- triclinic CuWO4: r2SCANh theoretical lowest direct bandgap 2.80 eV
- SrSeO4 [P2_1/c], r2SCAN-optimized structure: evGW0 theoretical band gap Eg 7.82 eV
- PrPt2 [Fd-3m]: LAK E_f -1.06 eV atom⁻¹
- CaTa4O11 [P6322]: revPBE+D3 high-frequency dielectric constant ε∞ 5.12